* hydroxylated (101) surface of α-cristobalite SiO$_2$, 4.9 OH nm⁻², all single silanols, reaction O-Ni(C5H5)* + H2O + H2O → O-Ni(OH)* + CpH + H2O (co-reactant's ligand exchange; following O-H* + NiCp2 → O-Ni(C5H5)* + CpH; the grafted Ni is bonded to one O of the surface), 1.63 nm² cell: r2SCAN+rVV10 zero-point energy correction to the activation energy from the adsorbed state -0.12 eV, ZPE(TS) − ZPE(separated reactants) 0.11 eV, zero-point correction to the co-adsorption energy of both molecules before reaction 0.23 eV, ΔZPE of reaction (separated reactants → separated products) 0.04 eV